Simulation summary

* trigonal CsRb5Bi2 (P3m1, #156): r²SCAN+rVV10 shifted to the HSE06 gap long-wavelength refractive index 2.82, electronic part of the relative permittivity (εel) 7.93, real part of the complex refractive index at 589 nm 2.27, long-wavelength birefringence 0.234, birefringence Δn at 589 nm 0.260, direct optical absorption onset E_onset at 1 μm⁻¹ 0.57 eV
* hexagonal LaHfB4 (P6/mmm, #191): r²SCAN DOS(EF) 0.30 per eV per atom